tetragonal Ir1 Ni2 Pd1 Si2 (No. 99) by HSE06 → mean atomic volume 12.2 Å3/atom